β-Si3N4(0001) surface terminated with 6.0 OH nm⁻² and 6.0 NH nm⁻², reaction Ru(cymene)(chd) → Ru(cymene)* + chd (Ru(cymene)(chd) = (1,3-cyclohexadiene)(p-cymene)ruthenium), 1.50 nm² of surface per supercell
functional: ωB97M-V//r²SCAN+rVV10
remark: r2SCAN+rVV10 missed its lab check on barriers; a lower path may exist; from a constrained structure, not a true saddle; the slab has a lower form
activation energy from the adsorbed state: 3.42 eV
transition-state energy relative to the separated reactants: 2.40 eV

α-cristobalite SiO2(101) terminated by 4.9 non-geminal single silanol groups per nm², reaction O-SiH(NMe2)2* + O3 → O-Si(NMe2)2(OOOH)* (oxidant's insertion; following O-H* + SiH(NMe2)3 → O-SiH(NMe2)2* + HNMe2; the grafted Si is bonded to one O of the surface), slab model with a 1.63 nm² lateral cell
functional: HSE06-D3(BJ)//r²SCAN+rVV10
remark: not checked against measurements; one determinant describes ozone poorly
activation barrier relative to the adsorbed state: 0.29 eV
transition-state energy relative to the separated reactants: 0.03 eV
reverse activation energy: 3.76 eV